We ran PET-OMAD-S (machine-learned potential) on Ag in R-3m, #166 (uniaxially strained by +1.5% along [1-100]) and found that its strain energy is 1.252 meV atom⁻¹ and its uniaxial stress (+ tensile, − compressive) is 1.497 GPa. We ran GGA-PBEsol on VLaLiAs<sub>2</sub> in Pmmm, #47 ((100) in-plane biaxial strain of +3.6%) (remark: doubtful) and found that its strain energy is 16.41 meV atom⁻¹. We ran Stillinger-Weber (force field) on ordered CdS<sub>0.5</sub>Se<sub>0.5</sub> in P3m1, #156 ((0001) in-plane biaxial strain of -4.5%) and found that its strain energy is 44.41 meV atom⁻¹ and its avg. in-plane stress (+ = tension) is -6.273 GPa. We ran MACE-MPA-0 (machine-learned potential) on ordered Mg<sub>0.25</sub>Cd<sub>0.25</sub>Zn<sub>0.5</sub>O in P3m1, #156 ((0001) in-plane biaxial strain of -0.75%) and found that its strain energy is 0.737 meV atom⁻¹ and its avg. in-plane stress (+ = tension) is -1.190 GPa. We ran PET-OMat-S (machine-learned potential) on Sn<sub>5</sub>Ge<sub>7</sub> in P3, #143 (+2.4% [0001]/[11-20] shear strain) and found that its strain energy is 1.277 meV atom⁻¹ and its shear component of the stress tensor is 0.605 GPa. When PdSb<sub>2</sub> in Pa-3, #205 (uniaxially strained by -3% along [110]) is calculated with CHGNet 0.3.0 (machine-learned potential), the strain energy is 1.101 meV atom⁻¹ and the uniaxial stress (+ tensile, − compressive) is -0.487 GPa. When cuprite Cu<sub>2</sub>O ((001) in-plane biaxial strain of +1.5%) is calculated with GGA-PBE, the strain energy is 0.793 meV atom⁻¹ and the avg. in-plane stress (+ = tension) is 0.693 GPa. When Nb<sub>3</sub>Ti<sub>4</sub>ZrN<sub>8</sub> in R3m, #160 (uniaxially strained by +1% along [0001]) is calculated with PET-OMAD-S (machine-learned potential), the strain energy is 0.908 meV atom⁻¹ and the uniaxial stress (+ tensile, − compressive) is 2.802 GPa. When ordered PtGe<sub>0.25</sub>Si<sub>0.75</sub> in Pm, #6 ((100) biaxial strain, ε<sub>∥</sub> = -3.6%, ε<sub>⊥</sub> = 0) is calculated with SevenNet-l3i5 (machine-learned potential), the strain energy is 43.12 meV atom⁻¹ and the avg. in-plane stress (+ = tension) is -13.40 GPa. We ran GGA-PBEsol on rutile HfO<sub>2</sub> (uniaxially strained by +2% along [110]) and found that its strain energy is 6.006 meV atom⁻¹ and its uniaxial stress (+ tensile, − compressive) is 7.566 GPa. When Li2InFeO4 in I-4m2 (+1.2% shear strain between [100] and [001]) is calculated with SevenNet-0 (machine-learned potential), the strain energy is 0.306 meV atom⁻¹ and the shear component of the stress tensor is 0.785 GPa. We ran GGA-PBE on Li2Ag2Sn2Sb3As in Fmm2 (-1.6% biaxial strain in the (100) plane) and found that its strain energy is 2.944 meV atom⁻¹ and its avg. in-plane stress (+ = tension) is -1.105 GPa. We ran PET-OMat-S (machine-learned potential) on ordered In<sub>0.5</sub>Ga<sub>0.5</sub>P<sub>0.25</sub>As<sub>0.75</sub> in Pm, #6 ((001) in-plane biaxial strain of -3.6%) and found that its strain energy is 24.35 meV atom⁻¹ and its avg. in-plane stress (+ = tension) is -4.235 GPa. When ZnSiN2 in P3m1 (-1.2% biaxial strain in the (0001) plane) is calculated with GGA-PBE, the strain energy is 3.882 meV atom⁻¹ and the avg. in-plane stress (+ = tension) is -4.758 GPa. When ordered Mg<sub>0.5</sub>Zn<sub>0.5</sub>O in P-4m2, #115 ((001) in-plane biaxial strain of -3%) is calculated with SevenNet-l3i5+D3(BJ) (machine-learned potential), the strain energy is 6.824 meV atom⁻¹ and the avg. in-plane stress (+ = tension) is -3.168 GPa. When WMoS2Se2 in P-6m2 (-1% biaxial strain in the (0001) plane) is calculated with PBE+D3(BJ), the strain energy is 3.081 meV atom⁻¹ and the avg. in-plane stress (+ = tension) is -2.705 GPa. We ran Stillinger-Weber (force field) on HgCd2Zn2S5 in R3m (+3% biaxial strain in the (0001) plane) and found that its strain energy is 17.92 meV atom⁻¹ and its avg. in-plane stress (+ = tension) is 4.093 GPa. We ran PBE+D3 on zinc-blende BP in F-43m (-1% uniaxial strain along [110]) (remark: doubtful) and found that its strain energy is 1.418 meV atom⁻¹ and its uniaxial stress (+ tensile, − compressive) is -3.958 GPa. We ran PET-OMat-S (machine-learned potential) on Ti<sub>3</sub>SiO<sub>8</sub> in P2/m, #10 ((001) in-plane biaxial strain of -3.6%) and found that its strain energy is 28.73 meV atom⁻¹ and its avg. in-plane stress (+ = tension) is -12.81 GPa. We ran GGA-PBEsol on Rb4NCl in C2/m (-3.6% biaxial strain in the (001) plane, other dimensions held) and found that its strain energy is 4.592 meV atom⁻¹ and its avg. in-plane stress (+ = tension) is -0.456 GPa. We ran EAM (force field) on TaWCo6 in P-6m2 (-1.2% biaxial strain in the (11-20) plane) and found that its strain energy is -4.069 meV atom⁻¹ and its avg. in-plane stress (+ = tension) is 1.066 GPa. When InScO<sub>3</sub> in R3c, #161 ((10-10) biaxial strain, ε<sub>∥</sub> = +1%, ε<sub>⊥</sub> = 0) is calculated with GGA-PBEsol, the strain energy is 2.832 meV atom⁻¹ and the avg. in-plane stress (+ = tension) is 3.655 GPa. We ran PET-OMat-S (machine-learned potential) on RuSc<sub>2</sub>LaO<sub>6</sub> in R3, #146 (+4.5% [0001]/[1-100] shear strain) and found that its strain energy is 3.887 meV atom⁻¹ and its shear component of the stress tensor is 2.116 GPa. When CdHg4S5 in I-4m2 (+4.5% uniaxial strain along [110]) is calculated with GGA-PBE, the strain energy is 4.252 meV atom⁻¹ and the uniaxial stress (+ tensile, − compressive) is 1.224 GPa.